Calculated properties

## SnBr2 in Pnma
DFT (LDA) results
average electron effective mass: 0.89 m_e

## InGaAlP3 in P3m1, -2% biaxial strain in the (0001) plane
TASK results
average electron effective mass: 0.37 m_e

## tin magnesium oxide (SnMgO₂), two-dimensional crystal, +2% biaxial strain in its plane
GLLB-SC results
remark: doubtful
average electron effective mass: 0.38 m_e

## Br1 Cl2 Cs3 in P6̄m2, No. 187
DFT (PBE) results
average electron effective mass: 0.42 m_e

## MgZn3S4 in Pmm2
DFT (PBE) results
average electron effective mass: 0.19 m_e

## hafnium tin sulfide (Hf₃SnS₈) in P3̄m1, No. 164
PBE+D3(BJ) results
average electron effective mass: 0.51 m_e

## Mg4 S5 Se3 Zn4 in R3m, No. 160, -3% biaxial strain in the (0001) plane
mBJ results
average electron effective mass: 0.29 m_e

## I6 Li1 Na1 O16 in P4̄, No. 81
DFT (LDA) results
remark: doubtful
average electron effective mass: 1.24 m_e

## lead zirconium titanium oxide (Pb₃ZrTi₂O₉) in Pmm2, No. 25, -1% biaxial strain in the (001) plane
DFT (r2SCAN) results
remark: doubtful
average electron effective mass: 1.24 m_e

## lithium titanium molybdenum oxide (Li₂TiMoO₆) in R3, No. 146, +3% biaxial strain in the (11-20) plane
DFT (PBEsol) results
remark: doubtful
average electron effective mass: 1.85 m_e

## scandium aluminum oxide (ScAlO₃) in R3c, No. 161
WC results
remark: doubtful
average electron effective mass: 2.75 m_e

## calcium strontium tin oxide (CaSrSn₂O₆) in P4/mmm, No. 123
DFT (PBEsol) results
average electron effective mass: 0.21 m_e

## Pt2 S7 Se1 Ti2 in Cm, No. 8, on the lattice of Sn2Pt2S7Se
DFT (PBEsol) results
average electron effective mass: 0.50 m_e

## CuBiNb2O6 in Pmm2
DFT (PBEsol) results
remark: doubtful: the gap is so narrow that the bands may be inverted
average electron effective mass: 0.40 m_e

## O8 Si3 Ti1 in P3m1, No. 156, +4.5% biaxial strain in the (10-10) plane, other dimensions held
DFT (LDA) results
remark: doubtful
average electron effective mass: 5.09 m_e

## barium aluminum titanium oxide (BaAl₂TiO₆) in P4/mmm, No. 123
DFT (PBE) results
average electron effective mass: 0.98 m_e

## Ge2 O6 Ti1 Zr1 in Pmm2, No. 25
DFT (PBEsol) results
average electron effective mass: 0.44 m_e

## S1 Te3 Zn4 in P4̄3m, No. 215, -0.8% biaxial strain in the (001) plane
DFT (PBE) results
remark: doubtful
average electron effective mass: 0.11 m_e

## As1 O8 P1 Sb2 in C2, No. 5
DFT (PBE) results
remark: doubtful
average electron effective mass: 1.03 m_e

## moganite (SiO₂), +2% uniaxial strain along [001], other dimensions held
mBJ results
average electron effective mass: 0.57 m_e
experiment: SiO2 (amorphous): electron mass 0.5 m_e (film, tunnelling effective mass, thermally grown thin oxide, Fowler-Nordheim tunnelling)

## rutile TiO₂
GFN1-xTB (tight binding) results
average electron effective mass: 1.15 m_e
experiment: TiO2 (anatase, I41/amd): electron mass 1 m_e (single crystal)

## Si5Ge7N16 in P1
DFT (r2SCAN) results
average electron effective mass: 0.36 m_e

## strontium bismuth niobium oxide (Sr₂BiNbO₆) in Pmm2, No. 25, at 12 GPa
DFT (PBEsol) results
remark: doubtful: the gap is so narrow that the bands may be inverted
average electron effective mass: 1.54 m_e

## C2 Si1 Zr1 in P6₃mc, No. 186, -3% biaxial strain in the (0001) plane
DFT (PBEsol) results
average electron effective mass: 0.42 m_e

## gallium aluminum antimonide (Ga₅AlSb₆) in P3m1, No. 156, at 6 GPa
DFT (PBE) results
average electron effective mass: 0.05 m_e

## yttrium thallium zinc phosphide (Y₃TlZnP₄) in P4̄3m, No. 215
BLYP results
average electron effective mass: 0.74 m_e

## In3GaSe3S in P3m1, -0.5% biaxial strain in the (0001) plane
PBE+D3(BJ) results
average electron effective mass: 0.09 m_e

## magnesium tin zinc oxide (MgSnZnO₃) in P3m1, No. 156
DFT (PBEsol) results
average electron effective mass: 0.32 m_e

## barium aluminum zirconium oxide (BaAl₂ZrO₆) in P4/mmm, No. 123
DFT (PBEsol) results
average electron effective mass: 0.59 m_e

## calcium cadmium zinc oxide (CaCd₂ZnO₄) in P1, No. 1
mBJ results
average electron effective mass: 0.38 m_e

## Hf2Zr3O10 in C2/m
DFT (PBE) results
average electron effective mass: 0.87 m_e

## magnesium cadmium zinc oxide (Mg₂CdZn₅O₈) in Cm, No. 8, -0.5% biaxial strain in the (001) plane
DFT (PBEsol) results
average electron effective mass: 0.18 m_e